At the DD-PBE0 on HSE06 geometries level, a complex of La on the Zr site and La on the Zr site in monoclinic ZrO₂ (charge -1, spin 1/2, about C1 symmetry, nucleus: Zr with 7 O at 2.07 to 2.20 Å, 2.18 Å from the atom with the most spin) (remark: this charge is never the stable one) shows a ∫(ρ↑ − ρ↓) dV over the atom's Voronoi cell of -0.016 electrons.

According to PBEsol on HSE06 geometries, N on O's site next to N on O's site in HfO2 in Pca21 (charge -1, spin 1/2, on the O site with 3 Hf at a mean 2.10 Å and the O site with 4 Hf at a mean 2.18 Å, about C1 symmetry, nucleus: Hf with 2 N at 2.10 to 2.15 Å and 5 O at 2.12 to 2.21 Å, 2.1 Å from the atom with the most spin) (remark: this charge is never the stable one; the electron may be partly the host's own) has a ∫(ρ↑ − ρ↓) dV over the atom's Voronoi cell of -0.009 electrons.